| formula | space group | functional | density ρ [g/cm3] | average nearest-neighbour interatomic distance [Å] | unit-cell parameter a [Å] | unit-cell edge length b [Å] | c lattice constant [Å] | mean distance between the sodium site and the 6 closest atoms [Å] |
|---|---|---|---|---|---|---|---|---|
| KNa3I4 | Cmmm | PBEsol | 3.616 | 3.228 | 9.307 | 13.12 | 4.629 | 3.247 |